Simulation summary

gallium(III) arsenide (space group F-43m), Si on Ga's site at the As core of the Frank partial of vacancy type, Burgers vector b = 1/3⟨111⟩, dislocation line ∥ ⟨110⟩, stacking fault plane (111), most stable core found, defect spacing along the line 16.0 Å | DFT (r2SCAN) | nearest-neighbor distance of Si at the dislocation core, charge state +1 2.35 angstrom | net atomic charge of Si at the dislocation core from Löwdin population analysis, charge state +1 0.36 e | distance r from the core center, most stable site, charge state +1 3.6 angstrom | excess Voronoi cell volume in the defect-free core at its preferred segregation site (charge state +1) -5.8 %
aluminum arsenide (space group F-43m), Si on As's site at the Al core of the 90° Shockley partial, Burgers vector 1/6⟨112⟩, line along ⟨110⟩, glide plane (111), core structure: glide set, with the double-period reconstruction, one defect per 16.1 Å of line | DFT (r2SCAN) | shortest interatomic distance from Si in the bulk crystal (charge state -1) 2.40 angstrom | net charge on the silicon atom from Löwdin population analysis, for the bulk defect with total charge -1 -0.43 e
gallium(III) phosphide (space group F-43m), Si on P's site at the P core of the perfect 60° dislocation, Burgers vector 1/2⟨110⟩, line along ⟨110⟩, glide plane (111), core structure: glide set, with a 5/7 ring and a single period, one defect per 15.4 Å of line | DFT (r2SCAN) | shortest interatomic distance from Si in the bulk crystal (charge state -1) 2.35 angstrom | net charge on the silicon atom from Löwdin population analysis, for the bulk defect with total charge -1 -0.08 e
indium(III) phosphide (space group F-43m), Si on In's site at the P core of the perfect 60° dislocation, Burgers vector 1/2⟨110⟩, line along ⟨110⟩, glide plane (111), core structure: glide set, with a 5/7 ring and a single period, one defect per 16.7 Å of line | DFT (r2SCAN) | shortest interatomic distance from Si in the bulk crystal (charge state +1) 2.31 angstrom | net charge on the silicon atom from Löwdin population analysis, for the bulk defect with total charge +1 0.48 e